Simulation summary

When gaseous P2H4 (name: diphosphane) is calculated with ωB97X-D3(BJ), the length of the P–H bond is 1.414 Å and the R_P–P is 2.198 Å.